Simulation summary

We ran r²SCAN on Sb replacing B (Sb_{B}) in c-boron monoarsenide (q = +1, 1 unpaired spin) and found that its minimum principal value of the onsite force-constant tensor Φii of the antimony atom is 17.3 eV/Å², its intermediate principal on-site spring constant k_mid of antimony is 17.9 eV/Å² and its maximum principal value of the onsite force-constant tensor Φii of the antimony atom is 17.9 eV/Å².
We ran HSE on Sb at a substitutional site (Sb_{Si}) in Si (elemental silicon) (charge state +1) and found that its diagonal element of the isotropic on-site force-constant matrix of Sb is 13.4 eV/Å².
When Sb replacing B (Sb_{B}) in c-boron nitride (q = +1, 1 unpaired spin) is calculated with GGA-PBEsol (remark: from a small supercell, whose images affect the defect strongly), the minimum principal value of the onsite force-constant tensor Φii of the antimony atom is 35.1 eV/Å², the intermediate principal on-site spring constant k_mid of antimony is 48.1 eV/Å² and the maximum principal value of the onsite force-constant tensor Φii of the antimony atom is 48.1 eV/Å².
We ran GGA-PBEsol on Sb replacing Ga (Sb_{Ga}) in GaAs (gallium monoarsenide) (charge state +2) (remark: from a small supercell, whose images affect the defect strongly) and found that its diagonal element of the isotropic on-site force-constant matrix of Sb is 10.7 eV/Å².